DFT results

Task: estimate the HSE06 on r2SCAN+rVV10 geometries result for layered hexagonal GaN alloyed with Gd (33.3% of the cation sublattice), flat layers imposed (wz (0001) in-plane lattice, ε∥ = -2%, 1 SQS, Ga32Gd16N48) (remark: this method missed its lab check; 4f levels left out).
Answer: calculated electronic band gap (counting any defect levels) 2.09 eV

Task: estimate the HSE06 on r2SCAN+rVV10 geometries result for a parallel heterobilayer of CdCl2 on GaSe with AbbA BcA stacking (anion positions in capital letters, lowest plane first, strained to remove the lattice mismatch) (remark: not checked against measurements).
Answer: calculated electronic band gap 2.65 eV

Q: What does r2SCAN meta-GGA give for rock-salt AlN doped with 16.7 at.% Fe (cation basis) (cell and ions relaxed to zero stress, single Al40Fe8N48 SQS cell) (remark: the same calculation in HSE06 missed its lab check; a structure wasn't relaxed in its final electronic state; an electronic state is unsure; a structure has almost no gap, so the k-mesh may be too coarse)?
A: The calculated electronic band gap (counting any defect levels) is 0.14 eV.

Task: estimate the HSE06 on r2SCAN+rVV10 geometries result for HfO2 with the monoclinic P21/c structure and dual cation substitution by Ga (9.38%) and V (9.38%) (cell and ions relaxed to zero stress, single Hf26Ga3V3O64 SQS cell) (remark: not checked against measurements).
Answer: calculated electronic band gap (counting any defect levels) 3.39 eV

Q: What does HSE06 on r2SCAN+rVV10 geometries give for Ti-doped polar orthorhombic Hf0.25Zr0.75O2 (Pca2₁) with Ti on 3.12% of cation sites (cell and ions relaxed to zero stress, single Zr24Hf7TiO64 SQS cell) (remark: not checked against measurements)?
A: The calculated electronic band gap (counting any defect levels) is 4.69 eV.

Task: estimate the HSE06 on r2SCAN+rVV10 geometries result for Li-Ti codoped zincblende GaN with 12.5% and 25% of the cations replaced, respectively (cell and ions relaxed to zero stress, single Ga30Ti12Li6N48 SQS cell) (remark: this method missed its lab check).
Answer: calculated electronic band gap (counting any defect levels) 1.56 eV

Q: What does HSE06 on r2SCAN+rVV10 geometries give for Mg-Sn codoped zincblende GaN with 25% and 25% of the cations replaced, respectively (cell and ions relaxed to zero stress, single Ga24Mg12Sn12N48 SQS cell) (remark: this method missed its lab check)?
A: The calculated electronic band gap (counting any defect levels) is 1.68 eV.

Task: estimate the HSE06 on r2SCAN+rVV10 geometries result for cubic rocksalt (B1) Zn0.67Mg0.33O doped with aluminum on 12.5% of the cation sites, charge-balanced by vacancies on 6.25% of the cation sites (cell and ions relaxed to zero stress, single Zn23Mg16Al6O48 SQS cell) (remark: this method missed its lab check).
Answer: calculated electronic band gap (counting any defect levels) 3.88 eV

Task: estimate the HSE06 on r2SCAN+rVV10 geometries result for zb-Al0.75Sc0.25N with 2.08% P on the anion sublattice (cell and ions relaxed to zero stress, single Al36Sc12PN47 SQS cell) (remark: this method missed its lab check).
Answer: calculated electronic band gap (counting any defect levels) 3.41 eV

Q: What does HSE06 on r2SCAN+rVV10 geometries give for ZrO2 with the monoclinic P21/c structure and dual cation substitution by Si (3.12%) and Ti (3.12%) (cell and ions relaxed to zero stress, single Zr30SiTiO64 SQS cell) (remark: not checked against measurements)?
A: The calculated electronic band gap (counting any defect levels) is 4.75 eV.

Task: estimate the r2SCAN+rVV10 result for antipolar orthorhombic (Pbca) ZrO2 with Al on 3.12% of the cation sites and H on 1.56% of the anion sites (stress-free, one quasi-random Zr31AlO63H cell) (remark: not checked against measurements).
Answer: calculated electronic band gap (counting any defect levels) 4.23 eV

Task: estimate the r2SCAN+rVV10 result for Ba-doped polar orthorhombic Hf0.5Zr0.5O2 (Pca2₁) with Ba on 3.12% of cation sites and charge-compensating vacancies on 1.56% of O sites (polar-phase (111) in-plane lattice, ε∥ = -3%, this phase in its lowest-energy epitaxial orientation, single quasirandom Zr16Hf15BaO63 supercell) (remark: not checked against measurements).
Answer: calculated electronic band gap (counting any defect levels) 4.31 eV

Q: What does PBEsol with spin-orbit coupling give for 1L SiGeSeTe (SnS-type, top Si/Te, bottom Ge/Se) (geometry optimization started from a polar phase) (remark: not checked against measurements; another form is lower than the polar one)?
A: The calculated electronic band gap is 0.21 eV.

Task: estimate the HSE06 on r2SCAN+rVV10 geometries result for Hf0.5Zr0.5O2:(Sc,P) in the polar Pca2₁ phase, on 9.38% and 9.38% of cation sites respectively (σ = 0, Hf13Zr13Sc3P3O64 SQS (one configuration), lowest path found for P reversal of 32 f.u., no constraint on the path).
Answer: calculated electronic band gap (at the transition state) 5.28 eV

Task: estimate the DFT (PBEsol) result for P21/c HfO2 with 6.25% of the cations replaced by Ag, charge-balanced by O vacancies at 4.69% site concentration (cell and ions relaxed to zero stress, single Hf30Ag2O61 SQS cell) (remark: not checked against measurements).
Answer: calculated electronic band gap (counting any defect levels) 2.31 eV

Task: estimate the HSE06 on r2SCAN+rVV10 geometries result for wurtzite AlN with Be on 16.7% of the cation sites and Si on 16.7% of the cation sites (stress-free, one quasi-random Al32Be8Si8N48 cell, uniform polarization reversal through the layered hexagonal structure).
Answer: calculated electronic band gap (at the transition state) 4.16 eV

Q: What does HSE06 on r2SCAN+rVV10 geometries give for rock-salt GaN co-doped with 4.17 at.% Li and 4.17 at.% Nb (cation basis) (cell and ions relaxed to zero stress, single Ga44Li2Nb2N48 SQS cell) (remark: this method missed its lab check)?
A: The calculated electronic band gap (counting any defect levels) is 2.10 eV.

Task: estimate the HSE06 on r2SCAN+rVV10 geometries result for HfO2:(Sc,V) in the polar Pca2₁ phase, on 9.38% and 9.38% of cation sites respectively (σ = 0, Hf26Sc3V3O64 SQS (one configuration), homogeneous P reversal through Pbcm, O anions traversing the metal planes).
Answer: calculated electronic band gap (at the transition state) 3.14 eV

Task: estimate the HSE06 on r2SCAN+rVV10 geometries result for monoclinic Hf0.5Zr0.5O2 (P21/c) missing 1.56% of its O atoms, with the resulting vacancies uncompensated (polar-phase (001) in-plane lattice, ε∥ = +2%, this phase in its lowest-energy epitaxial orientation, single quasirandom Hf16Zr16O63 supercell) (remark: not checked against measurements).
Answer: calculated electronic band gap (counting any defect levels) 2.42 eV

Q: What does DFT-LDA give for polar orthorhombic (Pca21) ZrO2 with La on 6.25% of the cation sites and compensating vacancies on 1.56% of the O sites (clamped to the polar phase's (001) plane at -2% biaxial strain, in its own lowest orientation, one quasi-random Zr30La2O63 cell) (remark: not checked against measurements)?
A: The calculated electronic band gap (counting any defect levels) is 3.44 eV.

Q: What does DFT-LDA give for Mg-doped AlN in the planar-constrained layered hexagonal phase (12.5% cation substitution, compensating vacancies at 4.17% of N sites) (cell and ions relaxed to zero stress, single Al42Mg6N46 SQS cell) (remark: the same calculation in HSE06 missed its lab check)?
A: The calculated electronic band gap (counting any defect levels) is 0.24 eV.

Task: estimate the r2SCAN+rVV10 result for the nonpolar orthorhombic Pbcn polymorph of Hf0.5Zr0.5O2 in which Sc occupies 3.12% of the metal positions and F occupies 1.56% of the anion positions (cell and ions relaxed to zero stress, single Zr16Hf15ScO63F SQS cell) (remark: not checked against measurements).
Answer: calculated electronic band gap (counting any defect levels) 5.10 eV

Task: estimate the r2SCAN meta-GGA result for Pbcn-phase HfO2 with Sr and Mo substituting 6.25% and 6.25% of the cations, respectively (cell and ions relaxed to zero stress, single Hf28Sr2Mo2O64 SQS cell) (remark: not checked against measurements).
Answer: calculated electronic band gap (counting any defect levels) 2.56 eV

Q: What does HSE06 on r2SCAN+rVV10 geometries give for polar orthorhombic (space group No. 29) Hf0.5Zr0.5O2 co-substituted with Al (3.12% of cation sites) and Gd (3.12% of cation sites) plus compensating O-site vacancies (1.56% of O sites) (σ = 0, Hf15Zr15AlGdO63 SQS (one configuration), lowest path found for P reversal of 32 f.u., no constraint on the path) (remark: 4f levels left out)?
A: The calculated electronic band gap (at the transition state) is 5.77 eV.